r2SCAN+rVV10 run on tetragonal V3Ru4Ni (I4/mmm), (100) slab, 10.5 Å film finished: work function = 4.9 eV
DFT (LDA) run on tetragonal HfNi7As2 (I4/mmm), (100) slab, 7.4 Å film finished: work function = 4.4 eV
DFT-PBEsol run on trigonal CrMoCN (P3m1), (11-20) slab, 7.0 Å film finished: work function = 4.2 eV
r2SCAN+D3(BJ) run on cubic PdAgZn2 (Fm-3m), (110) slab, 4.3 Å film finished: work function = 4.2 eV
DFT-HSE06 run on VRh5 (Cmmm), (010) surface, 16.9 Å film finished: work function = 4.6 eV
MS-B86bl run on tetragonal Y3Pd2Al (P4/mmm), (110) slab, 4.9 Å film finished: work function = 2.9 eV
HSE06+D3(BJ) run on monoclinic AgBrCl (Cm), free-standing 2D crystal, 3 layers (remark: doubtful) finished: work function = 6.7 eV
DFT-PBEsol run on MnFe5Co2 (Cmm2), (010) surface, 7.9 Å film (remark: doubtful) finished: work function = 5.0 eV
DFT (LDA) run on orthorhombic vanadium(III) oxyfluoride (Pnma), (001) slab, 10.3 Å film finished: work function = 5.2 eV
DFT-r2SCAN run on monoclinic Pd8Zn2Sb (C2/m), (110) slab, 3.9 Å film finished: work function = 4.7 eV
HISS run on LaAuAgGe2 (I-4m2), (100) surface, 8.7 Å film finished: work function = 3.8 eV
DFT-r2SCAN run on orthorhombic BaNiSi (Cmce), (001) slab, 11.3 Å film finished: work function = 3.8 eV
DFT (LDA) run on tetragonal ZrCuSiP (P4/nmm), (100) slab, 5.3 Å film finished: work function = 4.7 eV
DFT-r2SCAN run on hexagonal Y2SnC (P63/mmc), (10-10) slab, 15.5 Å film finished: work function = 3.1 eV
TM run on cubic YbPb3 (Pm-3m), (111) slab, 8.3 Å film finished: work function = 3.6 eV
r2SCAN+rVV10 run on Nb4VMn5 (P4/mmm), (110) surface, 4.2 Å film (remark: doubtful) finished: work function = 4.4 eV